First-principles data

| crystal | space group | case | functional | formation energy [eV] |
|---|---|---|---|---|
| Mg3Cd5Se8 | Pm | neutral Se vacancy (site 1 of 6), 32-atom cell, from the pure elements | DFT (PBEsol) | 2.75 |